DFT results

r2SCAN meta-GGA run on tau-MnAl (P4/mmm), on the lattice of MnGa finished: calculated electronic band gap = 0.00 eV
HSE06@PBE run on CdZnTe2 (Pmn21), +2% biaxial strain in the (001) plane finished: calculated electronic band gap = 1.56 eV